Calculated properties

At the r2SCAN level, an O atom (bonded to 1 In, 1 Ga and 1 Zn; 3.88 Å from the defect) at interstitial H (charge -1; as a hydroxyl; nearest metals In at 2.6 Å, Zn at 2.6 Å, Ga at 3.0 Å, Ga at 3.0 Å and Ga at 3.1 Å) in amorphous InGaZnO4 of low density (5.24 g/cm³) (remark: not checked against measurements; a learned potential made the glass; metals trap two of the electrons, and in HSE06 such forms are almost never as stable as charge +1; without the cell's charged background, about 0.2 eV higher per unit of positive charge; with the core hole its sign may differ) shows an initial-state O 1s binding-energy shift (relative to its element's mean in the defect-free film) of -0.79 eV and an initial-state O 1s binding-energy shift (relative to the same atom without the defect) of 0.01 eV.